First-principles data

orthorhombic Mn₂Zn₆Al (#69) | DFT (r2SCAN) | states at the Fermi level per eV per atom of its element (Mn 3d): 0.82 | states at the Fermi level per eV per atom of its element (Zn 3d): 0.009 | states at the Fermi level per eV per atom of its element (Al 3p): 0.30
monoclinic Y₃ScMg (#12) | DFT (r2SCAN) | states at the Fermi level per eV per atom of its element (Y 4d): 0.71 | states at the Fermi level per eV per atom of its element (Sc 3d): 0.75